Computed values

transition-state theory on HSE06-D3(BJ)//r²SCAN+rVV10 gives the reaction O-[C3H9Si]* + Mo(MeCp)(CO)2(NO) → O-Mo(CO)2(NO)* + [C3H9Si]MeCp (Mo(MeCp)(CO)2(NO) = dicarbonyl(methylcyclopentadienyl)(nitrosyl)molybdenum) at a full inhibitor layer of (dimethylamino)trimethylsilane (bound by SiMe3(NMe2) + H* → SiC3H9* + C2H7N; 2.7 per nm²), less one molecule per cell, on a-Al$_{2}$O$_{3}$ slab with 7.2 surface OH per nm² (1.11 nm² cell, gas at 10 Pa) (remark: not checked against measurements; one patch of a glass that a learned potential made; the slab has a lower form; with estimated vibrations) a log10 of the net turnover frequency in s⁻¹ at 150 °C, neglecting competing reactions of -31.5, a log10 of the net turnover frequency in s⁻¹ at 250 °C, neglecting competing reactions of -26.0 and a log10 of the net turnover frequency in s⁻¹ at 350 °C, neglecting competing reactions of -22.2.